{"compound": "AgAuIn₂", "space_group": "Pmma", "method": "PBEsol", "cell volume per atom [Å³ per atom]": 21.9}
{"compound": "AlCdGaS₄", "space_group": "P2", "system": "2/2 superlattice", "method": "PBEsol", "remark": "doubtful: it includes the strain energy of another functional's geometry", "ΔH_f [eV per atom]": -0.86}
{"compound": "ordered Hf₀.₅Ti₀.₅O₂", "space_group": "I4̄m2", "system": "1/1 superlattice", "method": "LDA", "cell volume per atom [Å³ per atom]": 12.3}
{"compound": "NbSSe", "system": "two-dimensional structure, bilayer, parallel stacking, Se above a hollow site", "method": "PBE", "electronic DOS in a window of about ±0.2 eV centered on the Fermi energy [states/eV per atom]": 0.893}
{"compound": "CdBr2", "system": "sheet, two layers, parallel, Br over Br", "method": "rev-vdW-DF2", "adhesion energy between the two layers [J m⁻²]": 0.121}
{"compound": "AsSbSe₂Te", "system": "two-dimensional structure, bilayer, one layer rotated by 180°, Se directly above As", "method": "r2SCAN", "remark": "doubtful: the k-points may have missed a band edge, or a crossing of bands", "electron affinity (EA) [eV]": 4.75}
{"compound": "molybdenum diboride (MoB₂)", "space_group": "P6₃/mmc", "method": "r2SCAN", "remark": "doubtful: it includes the strain energy of another functional's geometry", "ΔH_f [eV per atom]": -0.44, "experiment": "MoB2 (phase not stated): formation enthalpy -23 kcal/mol (298 K)"}
{"compound": "niobium disulphide (NbS₂)", "system": "two-dimensional structure", "method": "PBE", "electronic DOS in a window of about ±0.2 eV centered on the Fermi energy [states/eV per atom]": 0.592}